First-principles data

Task: estimate the r2SCAN+rVV10 result for the reaction NH3(g) → NH2* + H* (dissociative adsorption; NH2 goes to the Ga atom and H to the N atom) at two bonded surface atoms (bare Ga and bare N) on clean In₀.₂₅Ga₀.₇₅N(101̄0) surface (1.39 nm² supercell) (remark: one random arrangement of the alloy).
Answer: Bader charge of the reacting Ga atom at the transition state 1.67 e and Bader charge of the reacting H atom at the transition state 0.49 e

Task: estimate the r2SCAN+rVV10 result for the reaction AsH3(g) → AsH2* + H* (dissociative adsorption; AsH2 goes to the Ga atom and H to the As atom) at two bonded surface atoms (bare Ga and bare As) on clean Al0.5Ga0.5As(110) (1.36 nm² cell) (remark: one random arrangement of the alloy).
Answer: Bader charge of the reacting Ga atom at the transition state 0.72 e and Bader charge of the reacting H atom at the transition state 0.01 e

Q: What does r2SCAN+rVV10 give for the etch step *Ga + *NH + HCl(g) + H2O(g) → *Ga-Cl + *NH-H + H2O(g) (HCl splitting its H-Cl bond over Ga and NH, with H2O as the proton's relay) on GaN(101̄0) with coadsorbed OH (one on each surface Ga) and H (one on each surface N) (cell area 0.99 nm²) (remark: charges from the smooth valence density)?
A: The Bader charge of the reacting Ga atom at the transition state is 1.72 e, the Bader charge of the reacting N atom at the transition state is -1.59 e, the Bader charge of the reacting Cl atom at the transition state is -0.73 e and the Bader charge of the reacting O atom at the transition state is -1.32 e.

Q: What does r2SCAN+rVV10 give for the reaction H* + H* → H2(g) (recombinative desorption) at two neighbouring top atoms (In-H and Ga-H) on H-terminated GaN(0001) (H on 3 of every 4 surface atoms, 1.05 nm² slab cell)?
A: The Bader charge of the reacting Ga atom at the transition state is 1.59 e and the Bader charge of the reacting In atom at the transition state is 0.80 e.

Q: What does r2SCAN+rVV10 give for the reaction Zn (adatom) + Ga (top layer) → Zn (top layer) + Ga (adatom) (an adatom's exchange into the top layer) on clean GaN(101̄0) surface (1.32 nm² supercell)?
A: The Bader charge of the reacting Ga atom at the transition state is 0.83 e and the Bader charge of the reacting Zn atom at the transition state is 0.80 e.